Calculated properties

Compound; Symmetry; Theory; Result
monoclinic BiO3PbRb; P21/m; r2SCAN; "electron effective mass m_n* (density of states) 0.71 mₑ; 300 K effective density of conduction-band states N_C 1.5e+19 cm⁻³; spacing of the two lowest CBs 0.84 eV; hole effective mass 2.3 mₑ; density-of-states mass m_d* for holes 4.2 mₑ; effective density of states at the valence band edge at 300 K 2.2e+20 cm⁻³"
orthorhombic Al6Ni6Y; Immm; r2SCAN; calculated band gap 0.00 eV
orthorhombic Pd5PtY6; Cmmm; r2SCAN; "spectral width of the indefinite-permittivity range 0.00 eV; mean ε2 over 800–2500 nm (interband only, no Drude term) 7.9"
hexagonal CeGeNi; P63/mmc; r2SCAN; "formation energy relative to the convex hull 0.0 meV/atom; crystal binding energy relative to isolated atoms 4.92 eV atom⁻¹; D_calc 7.80 g/cm3"
orthorhombic Ba2CaInTe5; Cmc21; r2SCAN+rVV10; "barycentre of the filled part of the Te 5s band referenced to the Fermi energy -9.86 eV; number of 5p electrons per tellurium atom in filled states 4.9; barycentre of the filled part of the Te 5p band referenced to the Fermi energy -1.31 eV"
Y6P5S; C2/m; r2SCAN; bulk elastic modulus 92 GPa
monoclinic Ba2CaS6U; P21/c; r2SCAN+rVV10; "magnitude of the Ca quadrupole coupling constant 0.439 MHz; highest Ca NQR frequency 0.089 MHz; EFG V_zz (U) 3.09 ×10²¹ V/m²; η_Q(U) 0.25"
trigonal CrGdO6S; P-31c; HSE06; "largest magnitude of the magnetisation integrated over one Gd-centred atomic sphere 6.88 μ_B; largest magnitude of the magnetisation integrated over one Cr-centred atomic sphere 2.40 μ_B"